RbBa3SbO6 (R-3c) was studied in r2SCAN meta-GGA, where its formation energy per atom equals -2.42 eV atom⁻¹.
Ba2ScRhO6 (Fm-3m) was studied in r2SCAN meta-GGA, where its formation energy per atom equals -2.58 eV atom⁻¹.
Within r2SCAN+rVV10, Ca2PbSnCl8 (P2/m) is found to have a formation energy per atom of -2.02 eV atom⁻¹.
C19H11NO3 (P-1) was studied in r2SCAN+rVV10, where its formation energy per atom equals -0.12 eV atom⁻¹.
Ag9Ge2O8I (C2/m) was studied in r2SCAN meta-GGA, where its formation energy per atom equals -0.67 eV atom⁻¹.
Within r2SCAN+rVV10, Au5Bi2Sb2 (C2/m) is found to have a formation energy per atom of 0.07 eV atom⁻¹.
Within r2SCAN meta-GGA, Y4IrSe2S (Imma) is found to have a formation energy per atom of -1.81 eV atom⁻¹.
Within r2SCAN+U, K2CuNiO4 (Fdd2) is found to have a formation energy per atom of -1.07 eV atom⁻¹.
Within r2SCAN meta-GGA, MgNb2Pd9 (P4/mmm) is found to have a formation energy per atom of -0.48 eV atom⁻¹.
AgMnIn4S8 (R3m) was studied in r2SCAN meta-GGA, where its formation energy per atom equals -0.73 eV atom⁻¹.
C12H16Br4CuN2 (P-1) was studied in r2SCAN+rVV10, where its formation energy per atom equals -0.18 eV atom⁻¹.
Au11In9 (C2/m) was studied in r2SCAN meta-GGA, where its formation energy per atom equals -0.21 eV atom⁻¹.
Within r2SCAN meta-GGA, BaAuIn2Sn (Imm2) is found to have a formation energy per atom of -0.60 eV atom⁻¹.
Within r2SCAN meta-GGA, MgTiCu4In2 (P4/mmm) is found to have a formation energy per atom of -0.13 eV atom⁻¹.
Within r2SCAN meta-GGA, La3AgGa3Ge2 (P-62m) is found to have a formation energy per atom of -0.67 eV atom⁻¹.
Within r2SCAN meta-GGA, YCo4B4 (P42/n) is found to have a formation energy per atom of -0.44 eV atom⁻¹.
HfTi2Zn9 (R-3m) was studied in r2SCAN meta-GGA, where its formation energy per atom equals -0.21 eV atom⁻¹.
CaCo6Sb4 (P-6m2) was studied in r2SCAN meta-GGA, where its formation energy per atom equals -0.01 eV atom⁻¹.
SrCo2(PO4)2 (P-1) was studied in r2SCAN+U, where its formation energy per atom equals -2.45 eV atom⁻¹.
Within r2SCAN meta-GGA, Ca12Ni6Ga (Im-3) is found to have a formation energy per atom of -0.06 eV atom⁻¹.
Y8P4Se3S (R-3m) was studied in r2SCAN meta-GGA, where its formation energy per atom equals -2.07 eV atom⁻¹.
Within r2SCAN+rVV10, Cs2KLuAs2 (Ibam) is found to have a formation energy per atom of -0.92 eV atom⁻¹.
Within r2SCAN meta-GGA, Ag8In3 (C2/m) is found to have a formation energy per atom of -0.05 eV atom⁻¹.
Mg4RhIrSn2 (P-6m2) was studied in r2SCAN meta-GGA, where its formation energy per atom equals -0.47 eV atom⁻¹.
MnCr3Te8 (R-3m) was studied in r2SCAN+rVV10, where its formation energy per atom equals -0.37 eV atom⁻¹.
ordered Hg0.5Cd0.5Cl (R-3m) was studied in r2SCAN+rVV10, where its formation energy per atom equals -0.96 eV atom⁻¹.
K2Cu2PdBr6 (C2/m) was studied in r2SCAN+rVV10, where its formation energy per atom equals -0.94 eV atom⁻¹.
Rb2MnNp2S6 (C2/m) was studied in r2SCAN+rVV10, where its formation energy per atom equals -1.64 eV atom⁻¹.
Within r2SCAN meta-GGA, BaAg3Zn (P63/mmc) is found to have a formation energy per atom of -0.12 eV atom⁻¹.
LaCuGa3 (I-4m2) was studied in r2SCAN meta-GGA, where its formation energy per atom equals -0.59 eV atom⁻¹.
Within r2SCAN+rVV10, Ba4InI2Br (P2/m) is found to have a formation energy per atom of -1.42 eV atom⁻¹.
Within r2SCAN meta-GGA, Ag3GeI2F6 (C2/m) is found to have a formation energy per atom of -1.56 eV atom⁻¹.